When Na4PbSi2Te6 [C2] is calculated with r2SCAN+rVV10, the average QTAIM atomic volume of Na is 10.4 Å³, the average QTAIM atomic volume of Pb is 28.0 Å³, the average QTAIM atomic volume of Si is 15.9 Å³ and the average QTAIM atomic volume of Te is 49.3 Å³.
When LiNiF4 [C2/m] is calculated with r2SCAN+U, the average QTAIM atomic volume of Li is 2.9 Å³, the average QTAIM atomic volume of Ni is 7.2 Å³ and the average QTAIM atomic volume of F is 12.6 Å³.
We ran r²SCAN on Ni5Ir [Cmmm] and found that its average QTAIM atomic volume of Ni is 10.3 Å³ and its average QTAIM atomic volume of Ir is 15.9 Å³.
We ran r²SCAN on LiEuAsS3 [P21/c] and found that its average QTAIM atomic volume of Li is 4.0 Å³, its average QTAIM atomic volume of Eu is 19.6 Å³, its average QTAIM atomic volume of As is 18.9 Å³ and its average QTAIM atomic volume of S is 29.1 Å³.
We ran r²SCAN on MgTaRu2 [Fm-3m] and found that its average QTAIM atomic volume of Mg is 4.8 Å³, its average QTAIM atomic volume of Ta is 14.0 Å³ and its average QTAIM atomic volume of Ru is 20.7 Å³.
When Rb2TbHoTe4 [P2/m] is calculated with r2SCAN+rVV10, the average QTAIM atomic volume of Rb is 29.5 Å³, the average QTAIM atomic volume of Tb is 18.5 Å³, the average QTAIM atomic volume of Ho is 17.6 Å³ and the average QTAIM atomic volume of Te is 49.4 Å³.
When RbPuP2S7 [P21/c] is calculated with r²SCAN, the average QTAIM atomic volume of Rb is 29.3 Å³, the average QTAIM atomic volume of Pu is 20.6 Å³, the average QTAIM atomic volume of P is 10.1 Å³ and the average QTAIM atomic volume of S is 30.4 Å³.
We ran r²SCAN on CaAlSi2 [P-3m1] and found that its average QTAIM atomic volume of Ca is 14.3 Å³, its average QTAIM atomic volume of Al is 7.8 Å³ and its average QTAIM atomic volume of Si is 31.1 Å³.
We ran r²SCAN on YScV2O8 [I-4m2] and found that its average QTAIM atomic volume of Y is 11.6 Å³, its average QTAIM atomic volume of Sc is 8.7 Å³, its average QTAIM atomic volume of V is 7.4 Å³ and its average QTAIM atomic volume of O is 14.4 Å³.
We ran r2SCAN+rVV10 on Rb2Ag2NpS4 [C2/m] and found that its average QTAIM atomic volume of Rb is 27.0 Å³, its average QTAIM atomic volume of Ag is 18.9 Å³, its average QTAIM atomic volume of Np is 19.1 Å³ and its average QTAIM atomic volume of S is 28.7 Å³.
When Na2Pd3S4 [Fddd] is calculated with r²SCAN, the average QTAIM atomic volume of Na is 10.9 Å³, the average QTAIM atomic volume of Pd is 20.5 Å³ and the average QTAIM atomic volume of S is 25.7 Å³.
We ran r²SCAN on Y5Cu2Sn [I4/mcm] and found that its average QTAIM atomic volume of Y is 19.7 Å³, its average QTAIM atomic volume of Cu is 29.3 Å³ and its average QTAIM atomic volume of Sn is 44.3 Å³.
When Na2BaPbO4 [I-42m] is calculated with r²SCAN, the average QTAIM atomic volume of Na is 8.7 Å³, the average QTAIM atomic volume of Ba is 25.4 Å³, the average QTAIM atomic volume of Pb is 18.0 Å³ and the average QTAIM atomic volume of O is 17.9 Å³.
When ZnNi4O5 [Immm] is calculated with r2SCAN+U, the average QTAIM atomic volume of Zn is 8.2 Å³, the average QTAIM atomic volume of Ni is 8.4 Å³ and the average QTAIM atomic volume of O is 10.2 Å³.
We ran r²SCAN on ScNbZn6 [P4/mmm] and found that its average QTAIM atomic volume of Sc is 11.2 Å³, its average QTAIM atomic volume of Nb is 16.0 Å³ and its average QTAIM atomic volume of Zn is 16.2 Å³.
When KBaMnO4 [Pnma] is calculated with r2SCAN+U, the average QTAIM atomic volume of K is 19.3 Å³, the average QTAIM atomic volume of Ba is 23.4 Å³, the average QTAIM atomic volume of Mn is 7.6 Å³ and the average QTAIM atomic volume of O is 16.4 Å³.
When Zr3TiC2Se2 [P3m1] is calculated with r²SCAN, the average QTAIM atomic volume of Zr is 12.9 Å³, the average QTAIM atomic volume of Ti is 9.6 Å³, the average QTAIM atomic volume of C is 15.2 Å³ and the average QTAIM atomic volume of Se is 23.6 Å³.
When Mn3Cr2V(PO4)6 [P1] is calculated with r2SCAN+U, the average QTAIM atomic volume of Mn is 8.4 Å³, the average QTAIM atomic volume of Cr is 8.8 Å³, the average QTAIM atomic volume of V is 6.9 Å³, the average QTAIM atomic volume of P is 2.8 Å³ and the average QTAIM atomic volume of O is 14.7 Å³.
When GdCo2Si2 [I4/mmm] is calculated with r²SCAN, the average QTAIM atomic volume of Gd is 15.9 Å³, the average QTAIM atomic volume of Co is 13.6 Å³ and the average QTAIM atomic volume of Si is 15.0 Å³.
When Ba2Sr3As4 [P21/c] is calculated with r2SCAN+rVV10, the average QTAIM atomic volume of Ba is 28.8 Å³, the average QTAIM atomic volume of Sr is 20.7 Å³ and the average QTAIM atomic volume of As is 40.4 Å³.
We ran r²SCAN on NaMoO3F [P21/m] and found that its average QTAIM atomic volume of Na is 8.4 Å³, its average QTAIM atomic volume of Mo is 9.3 Å³, its average QTAIM atomic volume of O is 16.1 Å³ and its average QTAIM atomic volume of F is 14.6 Å³.
We ran r²SCAN on YPt5Sn2 [Immm] and found that its average QTAIM atomic volume of Y is 13.4 Å³, its average QTAIM atomic volume of Pt is 21.0 Å³ and its average QTAIM atomic volume of Sn is 17.1 Å³.
When CaSc2MoO6 [P1] is calculated with r2SCAN+U, the average QTAIM atomic volume of Ca is 11.6 Å³, the average QTAIM atomic volume of Sc is 8.6 Å³, the average QTAIM atomic volume of Mo is 11.2 Å³ and the average QTAIM atomic volume of O is 13.8 Å³.
When Eu2Mo3O10(SeO3)2·H2O [P21/m] is calculated with r²SCAN, the average QTAIM atomic volume of Eu is 15.0 Å³, the average QTAIM atomic volume of Mo is 9.1 Å³, the average QTAIM atomic volume of H is 1.7 Å³, the average QTAIM atomic volume of Se is 15.5 Å³ and the average QTAIM atomic volume of O is 15.1 Å³.
We ran r²SCAN on ZrCrCo [Amm2] and found that its average QTAIM atomic volume of Zr is 14.9 Å³, its average QTAIM atomic volume of Cr is 14.9 Å³ and its average QTAIM atomic volume of Co is 15.8 Å³.
When V2WMo5 [I4/mmm] is calculated with r²SCAN, the average QTAIM atomic volume of V is 10.8 Å³, the average QTAIM atomic volume of W is 17.0 Å³ and the average QTAIM atomic volume of Mo is 16.4 Å³.
We ran r²SCAN on CeW2Si2C [P4/mmm] and found that its average QTAIM atomic volume of Ce is 19.1 Å³, its average QTAIM atomic volume of W is 15.5 Å³, its average QTAIM atomic volume of Si is 17.4 Å³ and its average QTAIM atomic volume of C is 10.6 Å³.
We ran r2SCAN+U on Ruddlesden–Popper Sr3V2O7 [I4/mmm] and found that its average QTAIM atomic volume of Sr is 15.9 Å³, its average QTAIM atomic volume of V is 6.7 Å³ and its average QTAIM atomic volume of O is 12.9 Å³.
We ran r2SCAN+rVV10 on MgSbS2Cl [C2/m] and found that its average QTAIM atomic volume of Mg is 5.6 Å³, its average QTAIM atomic volume of Sb is 21.8 Å³, its average QTAIM atomic volume of S is 26.8 Å³ and its average QTAIM atomic volume of Cl is 30.4 Å³.
We ran r2SCAN+U on MnSn2SbO8 [Cmmm] and found that its average QTAIM atomic volume of Mn is 8.1 Å³, its average QTAIM atomic volume of Sn is 9.8 Å³, its average QTAIM atomic volume of Sb is 8.9 Å³ and its average QTAIM atomic volume of O is 12.7 Å³.
When NbMo3Ga2C2 [P3m1] is calculated with r²SCAN, the average QTAIM atomic volume of Nb is 13.5 Å³, the average QTAIM atomic volume of Mo is 13.9 Å³, the average QTAIM atomic volume of Ga is 17.0 Å³ and the average QTAIM atomic volume of C is 9.6 Å³.
We ran r²SCAN on BiTaW2O10 [Amm2] and found that its average QTAIM atomic volume of Bi is 20.0 Å³, its average QTAIM atomic volume of Ta is 9.1 Å³, its average QTAIM atomic volume of W is 9.0 Å³ and its average QTAIM atomic volume of O is 14.2 Å³.